[DFT-r2SCAN] sodalite-type Li4Al3Si3O12Cl: cv at 298 K = 0.893 kJ/(kg K)
[r²SCAN+rVV10] In2Te2S (Imm2): cv at 298 K = 0.231 kJ/(kg K)
[DFT-r2SCAN] gallium rhodium sulfide (GaRhS3) (#62): cv at 298 K = 0.406 kJ/(kg K)
[r²SCAN+rVV10] C20H20MnN2O8 (#2): cv at 298 K = 1.03 kJ/(kg K)
[r²SCAN+rVV10] PbPo (#225): cv at 298 K = 0.119 kJ/(kg K)
[r²SCAN+rVV10] 1T-ZrSe2: cv at 298 K = 0.286 kJ/(kg K)
[r²SCAN+rVV10] cesium gadolinium sulfide (CsGdS2) (#166): cv at 298 K = 0.267 kJ/(kg K)
[r²SCAN+U+rVV10] magnesium chromium fluoride (MgCr2F12) (#2): cv at 298 K = 0.819 kJ/(kg K)